- clean MgO(100), surface Mg atom (bonded to 5 O, and to N of the adsorbate; 0.2 Å above the adsorbate-free surface's top heavy atom; one of 3 alike) beside intact adsorbed Zr(NMe2)4, coverage 0.71 per nm²: PBEsol ΔSCF on r2SCAN+rVV10 geometries (remark: its lab check passed, but had no case like this) Mg 2p3/2 binding energy shift relative to the substrate peak 0.33 eV
- hydroxylated α-cristobalite SiO$_{2}$(101) (single silanols, 4.9 OH/nm²), Mg atom (in C5H5MgO3; bonded to C, and to 4 O of the surface) of the adsorbed product of the step O-Mg(C5H5)* + O3 → O-Mg(C5H5O3)* (earlier: MgCp2 binds at O-H and loses Cp as CpH), coverage 0.61 per nm²: r2SCAN ΔSCF on r2SCAN+rVV10 geometries (remark: not checked against measurements; the product may have lower forms) Mg 2p3/2 CLS relative to Mg with 10 C neighbors in gaseous Mg(C5H5)2 -0.75 eV, initial-state part of the Mg 2p3/2 shift (relative to Mg bonded to 10 C in gaseous MgCp2) -0.26 eV, final-state (screening) part of the Mg 2p3/2 shift (relative to Mg bonded to 10 C in gaseous MgCp2) -0.49 eV